First-principles data

Calculations on the (11-20) surface of wurtzite CuCl [P63mc] (3.7 Å film) with PBE+D3(BJ) (remark: doubtful: it includes the strain energy of another functional's geometry) yield a surface energy per unit area of 0.26 J/m^2. With DFT-LDA, we obtain for the (001) face of α-NaVO3 (5.6 Å thin film) (remark: doubtful: it includes the strain energy of another functional's geometry) a surface energy per unit area of 0.51 J/m^2. With GGA-PBE, we obtain for the (10-10) face of hexagonal WN [#186] (10.0 Å thin film) (remark: doubtful: it includes the strain energy of another functional's geometry) a surface energy per unit area of 1.03 J/m^2. With GGA-PBEsol, we obtain for the (100) face of rutile IrO2 (9.0 Å thin film) a surface energy per unit area of 2.29 J/m^2. With SevenNet-0 (machine-learned potential), we obtain for the (0001) face of alpha-Ga2O3 [#167] (9.0 Å thin film) a surface energy per unit area of 0.82 J/m^2. With GGA-PBE, we obtain for the (11-20) face of rhombohedral Hg2SeTe [#160] (11.2 Å thin film) (remark: doubtful: it includes the strain energy of another functional's geometry) a surface energy per unit area of 0.10 J/m^2. As measured, Cu (Fm-3m) has a mean surface energy of 1.7 J/m² (approximate, solid-vapour). Calculations on the (0001) face of hcp Cu [#194] (12.3 Å thin film) with GGA-PBEsol yield a surface energy per unit area of 1.60 J/m^2. With GGA-PBE, we obtain for the (11-20) face of rhombohedral AlInN2 [#166] (7.6 Å thin film) a surface energy per unit area of 1.71 J/m^2. With GGA-PBE, we obtain for the (100) face of tetragonal LaScTe [#129] (8.9 Å thin film) a surface energy per unit area of 0.81 J/m^2. Calculations on the (001) face of monoclinic FeCo3 [#15] (6.1 Å thin film) with MACE-MPA-0 (machine-learned potential) yield a surface energy per unit area of 2.09 J/m^2. As measured, Al (Fm-3m) has a mean surface energy of 0.98 J/m² (crystal-vapor). With PET-OMat-S (machine-learned potential), we obtain for the (110) face of fcc Al (17.0 Å thin film) a surface energy per unit area of 0.92 J/m^2. Measurements on ZrO2 (tetragonal, P42/nmc) find a mean surface energy of 0.9 J/m² (nanostructure, surface enthalpy, nanocrystalline samples, area from XRD crystallite size, oxide melt solution calorimetry). With GGA-PBEsol, we obtain for the (101) face of t-ZrO2 (8.8 Å thin film) a surface energy per unit area of 1.16 J/m^2.